Simulation summary

Crystal & Symmetry & System & Method & Remark & Result & expt. \\
\hline
Au1 Ir1 V6 & Pm-3 & - & PBEsol+DMFT & - & largest long-lived d-shell local moment in the paramagnetic state 0.244 μB; largest instantaneous d-electron local moment 1.904 μB; quasiparticle mass renormalisation 1.303 & - \\
C1 Ge13 & I-4m2 & -2% biaxial strain parallel to (001) & DFT-PBEsol & - & minimum optical phonon frequency ω_min at the Γ point (imaginary modes negative) 47.16 cm⁻¹ & - \\
K2NiF2Br2 & C2/m & - & HISS & doubtful & average electron effective mass 2.34 m_e & - \\
RbCsSc2Se4 & P-6m2 & - & DFT-PBEsol & - & elastic stiffness coefficient c13 24.86 GPa; elastic stiffness coefficient c33 86.84 GPa; elastic stiffness coefficient c44 26.76 GPa; ν_VRH 0.249; longitudinal sound velocity vl (polycrystalline) 4.026 km/s; shear sound speed (polycrystalline) 2.329 km/s & - \\
In1 S6 Sb2 Sc1 & R3m & +1.5% biaxial strain parallel to (0001) & rVV10 & - & calculated bandgap 0.65 eV & - \\
Mg5 S1 Te4 & Imm2 & - & DFT-r2SCAN & - & enthalpy of formation -1.16 eV/atom & - \\
Zr3N4 & R-3m & - & GW (G0W0@HSE06) & - & calculated bandgap 1.78 eV & Zr3N4 (cubic (c-Zr3N4), I-43d): band gap 1.6 eV \\
Ge2 Rh1 Ru1 Sr2 & P-4m2 & - & DFT-PBEsol & - & enthalpy of formation -0.61 eV/atom & - \\